HSE06-D3(BJ)//r2SCAN+rVV10 with a CCSD(T) cluster correction predicts that the reaction O-Si(OEt)3* + N2H4 → O-Si(OEt)2(NHNH2)* + EtOH (co-reactant's ligand exchange; following O-H* + Si(OEt)4 → O-Si(OEt)3* + EtOH; the grafted Si is bonded to one O of the surface) on α-cristobalite SiO₂(101) with a single-silanol density of 4.9 nm⁻² (slab area 1.63 nm² per cell) (remark: not checked against measurements) has a binding energy of the reactant to the surface (negative if bound) of -0.86 eV, a reaction energy after byproduct desorption, relative to the separated reactants of 0.56 eV, a net energy change for adsorption plus surface reaction, starting from separated reactants and excluding product desorption of -0.01 eV and a desorption energy E_des of the gaseous product of 0.57 eV.